DFT results

DFT (r2SCAN) run on tetragonal Nb₃Pb₂CsO₁₀ [#123] finished: minimum energy separation to the next conduction band for states near the CBM = 0.08 eV, minimum VB1–VB2 splitting over states near the VBM = 0.09 eV, energy of the lowest opposite-spin conduction state above the conduction band minimum = 0.00 eV, absolute VBM offset between spin channels = 0.00 eV
DFT (r2SCAN) run on KPb2Ta3O10 [P4/mmm] finished: minimum energy separation to the next conduction band for states near the CBM = 0.20 eV, minimum VB1–VB2 splitting over states near the VBM = 0.11 eV, energy of the lowest opposite-spin conduction state above the conduction band minimum = 0.00 eV, absolute VBM offset between spin channels = 0.00 eV
DFT (r2SCAN) run on Y2Se3Br [C2/m] finished: minimum energy separation to the next conduction band for states near the CBM = 1.07 eV, minimum VB1–VB2 splitting over states near the VBM = 0.12 eV, lightest in-plane electron effective mass (r2SCAN) = 0.19 m_e, largest-to-smallest conduction-band effective mass ratio in the layer plane from r2SCAN = 67.0